We ran LAK on r2SCAN geometries on a Zn atom (bonded to 4 O; 3.40 Å from the defect) at an O vacancy holding one H (charge +1; as H on metal; the missing O was bonded to 2 In and 1 Ga; nearest metals Ga at 1.8 Å, In at 2.3 Å, In at 2.4 Å, Ga at 3.3 Å and Zn at 3.4 Å) in low-density amorphous InGaZnO4 (4.75 g/cm³) (remark: such values missed their lab check; a learned potential made the glass) and found that its quadrupole coupling C_Q of ⁶⁷Zn is 44.3 MHz. We ran PBEsol on indium- and tantalum-doped TiO2 anatase (2 In and 2 Ta in place of titanium in 8 formula units) (minimum-energy configuration among those examined, no residual stress, sp. gr. P-1, anatase parent-cell axes (a ≤ b)) (remark: the same calculation in PBEsol on the r2SCAN+rVV10 structure missed its lab check) and found that its optical permittivity along a is 5.49, its optical permittivity along b is 5.33 and its optical permittivity along c is 5.15. When the elementary step SiBrI3* → SiBrI2* + I* on Si-terminated MoSi2(10-11) (hexagonal phase) is calculated with RPBE//rev-vdW-DF2 (remark: not checked against measurements; the surface itself rearranges), the reaction energy (each species adsorbed separately) is -0.82 eV. We ran transition-state theory on r2SCAN+rVV10 on the reaction C6H13S* + H* → HexSH at a full inhibitor layer of hexanethiol (bound by HexSH + OH* → C6H13S* + H2O; 4.5 per nm²) on amorphous Al2O3 with 7.2 OH per nm² (1.11 nm² cell) (remark: this method missed its lab check on layers' densities and losses; one patch of a glass that a learned potential made; the slab has a lower form) and found that its Arrhenius activation energy of the forward reaction (250 °C) is 0.96 eV, its log10 of the prefactor of the forward reaction in s⁻¹ (250 °C) is 13.4, its log10 of the rate constant of the forward reaction in s⁻¹ (250 °C) is 4.1, its log10 of the reverse rate constant in s⁻¹ (250 °C) is 6.1, its Arrhenius activation energy of desorption of the gaseous product (250 °C) is 1.33 eV and its log10 of the prefactor of desorption of the gaseous product in s⁻¹ (250 °C) is 19.3. When Ba+Mo co-substituted ZrO2 with the tetragonal P42/nmc structure (cation-site fractions: 6.25% Ba, 6.25% Mo) (zero pressure, one Zr28Ba2Mo2O64 SQS) is calculated with r2SCAN (remark: not checked against measurements; the tetragonal cell is distorted, and is tetragonal only on average), the shortest edge of the pseudocubic cell is 5.153 Å, the middle edge of the pseudocubic cell is 5.181 Å and the longest edge of the pseudocubic cell is 5.272 Å. When a single Al adatom on free-standing pristine monolayer 1H-MoS2 under 4% biaxial tensile strain is calculated with r2SCAN+rVV10 (remark: this method missed its lab check), the binding energy (at its deepest site, against the free atom, positive if bound) is 2.19 eV, the energy relative to the free atom (at the transition state for passing through) is -0.17 eV, the energy relative to bulk Al (at its deepest site) is 1.55 eV and the energy relative to bulk Al (at the transition state for passing through) is 3.56 eV. When the reaction TaI* → Ta* + I* on N-terminated ε-TaN(10-11) is calculated with rev-vdW-DF2 (remark: this method missed its lab check), the activation barrier from the adsorbed reactant is 0.34 eV. When Li_Hf in m-HfO2 (lowest formation energy configuration for each q) is calculated with r2SCAN (remark: not checked against measurements), the lowest principal value of the elastic dipole (positive if it expands the crystal) (charge -1, Fermi level at the valence band top) is -6.2 eV, the middle principal value of the elastic dipole (positive if it expands the crystal) (charge -1, Fermi level at the valence band top) is 0.8 eV and the highest principal value of the elastic dipole (positive if it expands the crystal) (charge -1, Fermi level at the valence band top) is 10.2 eV. We ran transition-state theory on rev-vdW-DF2//r2SCAN+rVV10 (no better than guessing on published processes) on the initial uptake of bis(tert-butylimido)bis(dimethylamido)molybdenum after the inhibitor aniline (100 Pa; a layer with a one-molecule gap in each cell wherever it stays) on bare TiN(100) versus amorphous SiO2 with 4.1 OH per nm² (partial pressure of the precursor: 10 Pa) (remark: this method missed its lab check on sticking probabilities; first steps on ideal surfaces, not a film's selectivity; one patch of a glass that a learned potential made; the slab has a lower form; this approach missed its lab check on selectivity; uptake on SiO2 may be too high; uptake on TiN(100) is rough) and found that its log10 of the uptake rate on TiN(100) over that on SiO2 (150 °C) is -27.9, its log10 of the uptake rate on TiN(100) over that on SiO2 (250 °C) is -23.9 and its log10 of the uptake rate on TiN(100) over that on SiO2 (350 °C) is -21.1. We ran HSE06 (partly with r2SCAN force constants) + T-matrix and Boltzmann transport on N_P in cubic InP [#216] (neutral defects at 1e20 cm⁻³) (remark: the same calculation in r2SCAN missed its lab check) and found that its lattice thermal conductivity at 200 K is 68.7 W/(m K), its lattice thermal conductivity at 400 K is 34.6 W/(m K) and its lattice thermal conductivity at 600 K is 22.2 W/(m K). We ran r2SCAN-D4/SMD//B3LYP-D4 with no outer waters on the aqueous conversion of [B(C4H4O6)(OH)2]⁻ (tetrahedral, singlet, ligand bound by 1 alcohol O and 1 carboxyl O, protonated at alcohol O and carboxyl O) to [B(C4H3O6)(OH)(H2O)]⁻ (tetrahedral, singlet, ligand bound by 1 alcohol O and 1 carboxyl O, protonated at alcohol O) (balanced by liquid water; ligand, in any protonation state: L-tartrate) (remark: not checked against measurements) and found that its standard Gibbs energy change at 25 °C is 5.4 kJ/mol. When gaseous RhCl2(NH2)⁺ (doublet, cation of: amidodichlororhodium) is calculated with ωB97X-D3(BJ), the Hirshfeld charge on the Rh atom is 0.63 e, the Hirshfeld charge on each Cl atom is 0.05 e, the Hirshfeld charge on the amido ligand is 0.27 e, the Hirshfeld spin population on the Rh atom is 0.70, the Hirshfeld spin population on each Cl atom is 0.21 and the Hirshfeld spin population on the amido ligand is -0.11. We ran PBE0-D3(BJ)//ωB97X-D3(BJ) on gaseous La(OH)2 (name: dihydroxolanthanum) (remark: not checked against measurements) and found that its vertical ionization energy is 5.14 eV, its adiabatic ionization energy is 4.97 eV, its vertical electron affinity is 0.54 eV, its adiabatic electron affinity is 0.51 eV and its anion vertical detachment energy is 0.58 eV. When the gas-phase reaction CH3CH(CH3)CH(CH3)CH3 → CH3CH(CH3)CHCH3 + CH3 is calculated with optB88-vdW//PBE0-D3(BJ) (remark: not checked against measurements), the reaction enthalpy at 298 K is 344.5 kJ/mol. We ran rev-vdW-DF2 on scission of SiH3F* into SiH2F* and H* on Si-terminated MnP-type RhSi(011) (cell axes ordered b < a < c) (remark: not checked against measurements) and found that its reaction energy (each species adsorbed separately) is -0.84 eV. When half-Heusler CaAuBi (r2SCAN-relaxed structure) is calculated with HSE06 (remark: without dispersion, so weakly bound layers or chains may lie too far apart; its Fermi surface is small, so slight doping could change this greatly), the mean Fermi velocity is 4.78 ×10⁵ m/s.